Simulation summary

Q: What does DFT-r2SCAN give for the amorphous-SiO2/mostly crystalline HfO2 interface with an oxide layer of P and Pr in a 75:25 ratio (remark: a learned potential made the glass)?
A: The gate threshold voltage shift is -0.481 V, the additional thickness is 3.619 Å and the excess energy per cation over the crystalline oxide is -0.947 eV.

Task: estimate the r²SCAN+rVV10 with HSE06 band edges result for P4/nmm WO3(001) on Fm-3m KF(100).
Answer: valence band step from KF to WO3 -0.82 eV and conduction band step from KF to WO3 -7.55 eV